Compound & Space group & System & Method & Remark & Result & measured \\
\hline
L10 CuNi & - & uniaxial strain ∥ [110]: +1%, transverse dimensions constant & MEAM (force field) & - & energy relative to the unstrained cell 0.751 meV/atom; uniaxial stress, positive in tension 2.103 GPa & - \\
HgO$_4$S & F$\bar{4}$3m, #216 & at 2 GPa & HSE06@PBE & - & calculated smallest direct gap 4.097 eV & - \\
TiSiO4 & R-3m & - & SevenNet-0+D3(BJ) (machine-learned potential) & - & volume 20.4 Å³/atom & - \\
GaInNSb & P3m1, #156 & -0.5% (0001) biaxial strain & r2SCAN meta-GGA & - & density of states within about 0.2 eV of the Fermi level 0.194 states/eV per atom & - \\
In3PSb2 & I4/mmm & at 1 GPa & DFT-LDA & - & volume 24.4 Å³/atom & - \\
BInP$_2$ & R3m, #160 & -2% (0001) biaxial strain & DFT-LDA & - & density of states within about 0.2 eV of the Fermi level 0.192 states/eV per atom; mean Fermi velocity 4.573 10⁵ m/s; energy relative to the unstrained cell 6.062 meV/atom; mean in-plane stress, positive in tension -2.500 GPa & - \\
B$_2$InO$_6$Sc & R$\bar{3}$, #148 & under uniaxial strain of +2.4% in the [1$\bar{1}$00] direction & DFT (PBEsol) & - & mean transverse strain -0.835 % & - \\
Sn3N4 & P31c & - & DFT (PBE) & - & elastic constant C33 177.2 GPa; elastic constant C44 42.52 GPa & - \\
S$_2$Ti & - & freestanding sheet, at the lattice parameters of ZrS$_2$ & r2SCAN meta-GGA & doubtful & lowest optical phonon at the zone centre (negative if imaginary) -51.87 cm⁻¹ & - \\
AlCuNi & Pmmm, #47 & - & EAM (force field) & without LO-TO splitting & highest zone-center phonon 340 cm-1 & - \\
S$_4$VW & P$\bar{6}$m2, #187 & -0.5% (0001) biaxial strain & PBE+D3(BJ) & - & magnetic moment 0.12 μB/atom & - \\
Mg$_3$O$_8$Sn$_5$ & P4mm, #99 & - & PBE+D3(BJ) & - & electron effective mass 0.55 m_e & - \\
ZnSiN2 & R-3m & - & PBE+D3(BJ) & - & electron effective mass 0.43 m_e & - \\
wurtzite AlSb & - & -0.5% (11$\bar{2}$0) biaxial strain & DFT (PBE) & - & hole mass (harmonic mean over directions) 0.207 m_e; energy relative to the unstrained cell 0.518 meV/atom; mean in-plane stress, positive in tension -0.520 GPa & unstrained AlSb (F-43m): hole mass = 0.4 m_e (mean value) \\
ordered Hf$_{0.5}$Zr$_{0.5}$O$_2$ & I$\bar{4}$m2, #119 & - & r2SCAN meta-GGA & - & volume 14.2 Å³/atom & - \\
zinc-blende GaN & - & - & PW91 & - & hole mass (harmonic mean over directions) 0.336 m_e & GaN (wurtzite, P63mc): hole mass = 0.8 m_e \\